compound	symmetry	case	method	remark	result
I(ads) on Ru(0001) precovered by 1,3-cyclohexadiene at 1.9 molecules per nm²	-	1.59 nm² cell, chd: 1,3-cyclohexadiene	r2SCAN+rVV10//rev-vdW-DF2	the same calculation in rev-vdW-DF2 missed its lab check on clean surfaces; the clean surface's cell may differ in width	change in adsorbate binding energy from the clean surface (positive = weakened, negative = strengthened) 0.28 eV
monoclinic HfO$_{2}$	-	$\mathrm{Nb_{Hf}}$-$\mathrm{Si_{Hf}}$, charge 0, C1 symmetry, local vibrational mode: the 2nd highest of 2, mainly a stretch of O-Si	r²SCAN	its lab check passed, but had no case like this; may lie within the host's longitudinal optical band	harmonic frequency ω 866 cm^-1; harmonic wavenumber for ²⁸Si → ³⁰Si isotopic substitution at the Si atom of the defect 859 cm^-1; harmonic vibrational frequency with ¹⁸O substituted for ¹⁶O at an O site 1.66 Å from the defect Si atom 839 cm^-1
Co substituting for Ru at the coincidence interface of RuAl(110) with Ta-terminated WC-type TaN(0001)	-	one solute atom per 1.51 nm², matched at 6:10 surface cells, rotated by 24.7°, TaN strained by 1.6% and -0.5%	GGA-PBEsol	the same calculation in r2SCAN missed its lab check; an idealized interface, with no sites tried inside the TaN; the conductor would break within itself first	solute-induced change in the work of separation per solute atom in the Rice-Wang model, solute on the RuAl side after fracture (negative = embrittling) 0.16 eV
α-cristobalite SiO$_{2}$(101) terminated by 4.9 non-geminal single silanol groups per nm²	-	reaction O-Ta(NMe2)4* + O → O-Ta(NMe2)3(NMeCH2)* + OH (hydrogen abstraction by a radical; following O-H* + Ta(NMe2)5 → O-Ta(NMe2)4* + HNMe2; the grafted Ta is bonded to one O of the surface), 1.63 nm² supercell	ωB97M-V//r2SCAN+rVV10	not checked against measurements	energy of the separated products relative to the separated reactants, at the best site found -0.46 eV
Ir	No. 225	Mn_Ir + H_i defect complex, 108-site cell, d$_{pair}$ = 4.30 Å, 1 host neighbor in common, CN(H–Ir) = 6	RPBE on rescaled r2SCAN geometries	not checked against measurements	E$_{bind}$ (> 0 attractive, < 0 repulsive) 0.017 eV
amorphous indium gallium zinc oxide with an atomic ratio of In:Ga:Zn = 2:1:3	-	O atom (bonded to 2 In, 1 Ga and 1 Zn at 1.90 to 2.20 Å), pristine structure from quench run 5	r2SCAN with semicore states	such values missed their lab check; a learned potential made the glass	¹⁷O quadrupole coupling C_Q (eQV_zz/h) 2.76 MHz
clean (0001)-oriented α-Al$_{2}$O$_{3}$ surface	-	Ta atom (bonded to 4 N, and to O of the surface) of intact adsorbed Ta(NtBu)(NEt2)3, θ = 0.73 nm⁻²	r2SCAN on r2SCAN+rVV10 geometries	partly dissociated, with a bond stretched by over 18%	ground-state Bader charge of Ta 2.47 e; q$_{Bader}$(Ta) with the core hole (hole charge included) 2.24 e; adsorbate's uptake of Bader electrons in response to core ionisation (overstates the charge transfer) 0.22
(111)-oriented Si slab with each top Si atom singly terminated by F	-	recoil ejection of Si from the surface, θ = 0° kick along the outward normal to Si, 13.01 eV, anchored by 4 Si-Si bonds, 2.36 Å below the highest atom, 1.15 nm² cell, 0 K, single trajectory	r2SCAN molecular dynamics	-	displacement of Si along the outward surface normal after 5.8 fs 0.54 Å; displacement of Si along the outward surface normal after 12.03 fs 1.07 Å; displacement of Si along the outward surface normal after 17.71 fs 1.52 Å; displacement of Si along the outward surface normal after 25.49 fs 2.05 Å; displacement of Si along the outward surface normal after 34.48 fs 2.59 Å; displacement of Si along the outward surface normal after 42.85 fs 3.03 Å
hydrogen-terminated Si$_{0.5}$Ge$_{0.5}$ (100) in the 2×1 reconstruction with singly capped dimer atoms	-	recoil ejection of GeH from the surface, GeH recoiling as a unit along the outward normal, bound to the surface by 3 Ge–Si bonds, its Ge initially 1.49 Å below the uppermost atom, 1.22 nm² supercell at 0 K	HSE06 on r2SCAN geometries	not checked against measurements	ΔE for removal of neutral GeH to infinity (all atoms frozen) 6.52 eV
LiF	No. 225	(210) cleavage, d = 0.89 Å between the separated layers, Li and F exposed on each surface, reconstructed over a 3.99 × 8.92 Å lateral cell	PBEsol on rescaled r2SCAN geometries	not checked against measurements	Griffith work of fracture after relaxation (both fracture surfaces together, lowest-energy structure identified by r2SCAN) 1.044 J m-2
amorphous indium gallium zinc oxide with an atomic ratio of In:Ga:Zn = 3:1:1	-	O atom (bonded to 1 In and 2 Ga; 2.95 Å from the defect) at an O vacancy (charge 0; the missing O was bonded to 2 In and 1 Ga; nearest metals In at 1.4 Å, Ga at 1.8 Å, In at 2.9 Å, In at 3.3 Å and Zn at 3.5 Å)	HSE06 on r2SCAN geometries	such values missed their lab check; a learned potential made the glass; includes a lasting rearrangement of the glass; the sign means little, as η is near 1	¹⁷O quadrupole coupling C_Q (eQV_zz/h) -3.02 MHz
Cl-terminated Ge(100)-(2×1), one Cl per dimer atom, after substituting F for 6.3 Cl per nm²	-	1.28 nm² supercell	rev-vdW-DF2//r2SCAN+rVV10	r2SCAN+rVV10 missed its lab check on level shifts	ΔE$_{vac}$ vs. the unmodified surface (referenced to the potential deep in the slab) 0.82 eV